Simulation summary

Diffusion of interstitial K in α-quartz germania (1+ charge state) was studied in r2SCAN meta-GGA (remark: this method missed its lab check), where its E_m along [0 0 1] equals 0.24 eV.

Within r2SCAN meta-GGA, MgP2 (100) (P4_32_12) (2 P termination above Mg) is found to have an average surface stress (f_xx + f_yy)/2 (positive in tension) of 0.4 N/m.